1. GaAl2TeBr5 in Pm: HSEsol atomic volume 34.3 Å³/atom